Simulation summary

compound & system & functional & shortest Ni–Al interatomic distance involving the solute [Å] & shortest Ni–Ru interatomic distance involving the solute [Å] & net Bader charge of the Ni solute [e] & Hirshfeld magnetic moment of the Ni solute [μB] & Voronoi polyhedral volume of the Ni solute atom [Å^3] \\
\hline
substitutional Ni at the Ru site of the Σ5 (310)[001] symmetric tilt grain boundary in CsCl-type RuAl & most stable site, one solute atom per 0.84 nm² & DFT (r2SCAN) & 2.55 & 2.94 & -1.00 & 0.00 & 13.6 \\